Formula & Symmetry & System & Functional & Remark & Result \\
\hline
CaAgZnSi2 & C2 & - & SCAN+rVV10 & - & density of electronic states g(E) within roughly 0.4 eV on either side of the Fermi level 0.199 states/eV per atom \\
Hf3GaC2 & P63/mmc, No. 194 & - & BEEF-vdW & - & density of electronic states g(E) within roughly 0.4 eV on either side of the Fermi level 0.246 states/eV per atom \\
MnNi2In3 & P4/mmm, No. 123 & at a pressure of 3 GPa & r2SCAN meta-GGA & - & density of electronic states g(E) within roughly 0.4 eV on either side of the Fermi level 0.466 states/eV per atom; maximum site-projected spin moment 3.729 Bohr magnetons \\
lead metastannate & Fd-3m, No. 227 & at a pressure of 4 GPa & HISS & - & density of electronic states g(E) within roughly 0.4 eV on either side of the Fermi level 0.288 states/eV per atom \\
Ca5Ir3S12 & P-62m, No. 189 & under uniaxial strain of +1.6% in the [1-100] direction & HSE06 hybrid DFT & - & density of electronic states g(E) within roughly 0.4 eV on either side of the Fermi level 0.402 states/eV per atom \\
Mo4Ru2NiAl9 & P4mm & - & optB86b-vdW & - & density of electronic states g(E) within roughly 0.4 eV on either side of the Fermi level 0.527 states/eV per atom \\
WTa3Te8 & P-6m2, No. 187 & - & HSEsol & - & density of electronic states g(E) within roughly 0.4 eV on either side of the Fermi level 0.423 states/eV per atom \\
Au9CuAg2 & Cmmm, No. 65 & at a pressure of 8 GPa & HISS & - & density of electronic states g(E) within roughly 0.4 eV on either side of the Fermi level 0.207 states/eV per atom \\
Sc3Ti3FeBiSb & P-6, No. 174 & - & MVS & - & density of electronic states g(E) within roughly 0.4 eV on either side of the Fermi level 0.590 states/eV per atom; spin polarization around the Fermi energy 43.76 %; maximum site-projected spin moment 2.465 Bohr magnetons \\
TaRuCoGa & P-42m, No. 111 & - & HSE03 & - & density of electronic states g(E) within roughly 0.4 eV on either side of the Fermi level 0.241 states/eV per atom; spin polarization around the Fermi energy 65.61 %; maximum site-projected spin moment 1.528 Bohr magnetons \\
Ba2AgB2Se6 & C2/m, No. 12 & - & GGA-PBEsol & - & density of electronic states g(E) within roughly 0.4 eV on either side of the Fermi level 0.203 states/eV per atom \\
Mo2RuNiSi2 & F-43m & - & GGA-PBEsol & - & density of electronic states g(E) within roughly 0.4 eV on either side of the Fermi level 0.901 states/eV per atom; spin polarization around the Fermi energy 7.55 %; maximum site-projected spin moment 0.471 Bohr magnetons; energy relative to the R3m ordering -0.602 meV atom⁻¹ \\
Mo2Re2S5TeSe2 & Pm, No. 6 & under uniaxial strain of +1% in the [100] direction & rVV10 & - & density of electronic states g(E) within roughly 0.4 eV on either side of the Fermi level 0.466 states/eV per atom; E(ε) − E(0) 0.728 meV atom⁻¹; uniaxial stress σ (positive in tension) 1.098 GPa \\
Ru3Pd3Al5Sn & Cmm2, No. 35 & - & MS-PBEl & - & density of electronic states g(E) within roughly 0.4 eV on either side of the Fermi level 0.227 states/eV per atom \\
Zr4Ir4Si3Ge & Pm, No. 6 & - & HSE06 hybrid DFT & - & density of electronic states g(E) within roughly 0.4 eV on either side of the Fermi level 0.419 states/eV per atom \\
SrAuIn & Pnma, No. 62 & +2.25% isotropic strain within the (001) plane & MS-PBEl & - & density of electronic states g(E) within roughly 0.4 eV on either side of the Fermi level 0.497 states/eV per atom \\
W3ZrS6Te2 & Imm2, No. 44 & - & mBEEF & - & density of electronic states g(E) within roughly 0.4 eV on either side of the Fermi level 0.379 states/eV per atom \\
MnCo3Al2 & P-3m1, No. 164 & +3% [0001] uniaxial strain, lateral dimensions fixed & GGA-PBEsol & - & density of electronic states g(E) within roughly 0.4 eV on either side of the Fermi level 0.648 states/eV per atom; spin polarization around the Fermi energy 50.31 %; maximum site-projected spin moment 2.738 Bohr magnetons; uniaxial stress σ (positive in tension) 10.75 GPa \\
HfZr7C4P & R3m, No. 160 & - & LAK & - & density of electronic states g(E) within roughly 0.4 eV on either side of the Fermi level 0.347 states/eV per atom \\
HfNbS4 & P-3m1, No. 164 & - & TASK & - & density of electronic states g(E) within roughly 0.4 eV on either side of the Fermi level 0.312 states/eV per atom \\
In5Ga3Bi8 & C2/m, No. 12 & - & HSE12 & doubtful & density of electronic states g(E) within roughly 0.4 eV on either side of the Fermi level 0.493 states/eV per atom \\
Sc5Ge3 & P63/mcm, No. 193 & under uniaxial strain of +1.6% in the [1-100] direction & r2SCAN meta-GGA & - & density of electronic states g(E) within roughly 0.4 eV on either side of the Fermi level 0.591 states/eV per atom; E(ε) − E(0) 3.017 meV atom⁻¹; uniaxial stress σ (positive in tension) 2.958 GPa \\
Fe2Au5Si & Pbam, No. 55 & - & HSE06 hybrid DFT & not the ground state & density of electronic states g(E) within roughly 0.4 eV on either side of the Fermi level 0.307 states/eV per atom; spin polarization around the Fermi energy -29.94 %; maximum site-projected spin moment 3.463 Bohr magnetons \\
Pd3Ni3GeSi5 & P4mm, No. 99 & - & optB86b-vdW & - & density of electronic states g(E) within roughly 0.4 eV on either side of the Fermi level 0.306 states/eV per atom \\